Computed values

Crystal & Space group & System & Functional & Result & measured \\
\hline
CoF3 & C2/c & - & r2SCANh & calculated E_g^dir 2.93 eV; calculated density 4.00 g/cm3 & CoF3 (phase not stated): density 3.88 g/cm³ (hexagonal crystals) \\
BeP2O6 & C2/c, No. 15 & - & DD-r2SCANH & calculated E_g 11.29 eV & - \\
TiNi & I4/mmm, No. 139 & - & DFT (r2SCAN) & maximum local magnetic moment 0.95 μ_B; spontaneous magnetization 0.00 T; magnitude of the spin polarisation P at the Fermi energy 0.0 %; magnetic energy difference ΔE = E_other − E_FM (lowest-energy other order) -17 meV per magnetic atom & - \\
Mn2O3(OH) & C2/m, No. 12 & - & r2SCAN+U & net magnetization 0.57 μ_B/atom & - \\
Mn2Zn & I4/mmm, No. 139 & - & DFT (r2SCAN) & calculated E_g 0.00 eV & - \\
LiBO2 & Pna21 & metal: Li & DFT (r2SCAN) & reductive stability limit versus lithium metal 1.08 V; first-step Li uptake capacity 507 mAh/g; anodic limit vs. Li 3.68 V; Q_ox (first step, Li extraction) 308 mAh/g & - \\
Rb2NaLuBr6 & I4/m, No. 87 & - & hybrid DFT (HSE06) & calculated E_g^dir 5.69 eV & - \\
ScMoO3 & R32 & - & r2SCAN+U & calculated E_g 3.00 eV & - \\
Fe7CoN & I-4m2, No. 119 & - & DFT (r2SCAN) & net magnetization 2.28 μ_B/atom & - \\
Na2LiAs & P63/mmc, No. 194 & - & r2SCANh & volume 21.4 Å³ per atom & - \\
Sc4Rh7Ge6 & Im-3m, No. 229 & compare: mixture & LDA against the same mixture & LDA decomposition energy (compound minus competing-phase mixture) -61 meV atom⁻¹ & - \\
YNiAl4Ge2 & R-3m, No. 166 & - & DFT (r2SCAN) & volume 18.4 Å³ per atom & - \\
KTlGe2I6 & Fm-3m, No. 225 & - & DFT (r2SCAN) & calculated density 4.73 g/cm3; E_hull (compound itself excluded from the hull) 73 meV atom⁻¹; atomization energy per atom 2.43 eV per atom & - \\
LaAuSn & Pnma, No. 62 & - & DFT (r2SCAN) & B_0 61 GPa & - \\
Rh4Be3Si & Im-3m & - & DFT (r2SCAN) & volume 11.0 Å³ per atom & - \\
Cs2Sc2Sn3O10 & C2/m, No. 12 & no spin & DFT (r2SCAN) & formation energy per atom -2.41 eV per atom & - \\
C2N2S2 & C2, No. 5 & - & hybrid DFT (HSE06) & calculated E_g 2.94 eV & - \\
NiCrF4 & Cmmm, No. 65 & - & r2SCAN+U & maximum local magnetic moment 3.17 μ_B; spontaneous magnetization 0.32 T; magnetic energy difference ΔE = E_other − E_FM (lowest-energy other order) -31 meV per magnetic atom & - \\
CoCO3 & R-3c, No. 167 & - & DFT-PBE & net magnetization 0.00 μ_B/atom & - \\
U4ZrSiSb3 & P-6c2, No. 188 & - & DFT-PBE & volume 23.9 Å³ per atom & - \\
YInN2 & Pna21, No. 33 & - & DFT (r2SCAN) & formation energy per atom -0.91 eV per atom & - \\
BiO2 & P42/mnm & - & PBEsol, harmonic & lowest zone-centre optic phonon wavenumber calculated with PBEsol (negative when imaginary) 76 cm-1; GGA-PBEsol frequency of the top Gamma-point phonon excluding the LO shift 451 cm-1; lowest phonon frequency at cell-doubling q-points (PBEsol, negative if imaginary) -287 cm-1; PBEsol minimum phonon frequency ω_min (negative if imaginary, otherwise set to 0) -287 cm-1; ω_max (PBEsol phonons) 451 cm-1 & - \\
CsMnF4 & P4/mbm & - & r2SCAN+U & formation energy per atom -2.96 eV per atom & - \\
In2Cr6Se5S7 & Imm2 & - & DFT (r2SCAN) & calculated E_g 0.63 eV & - \\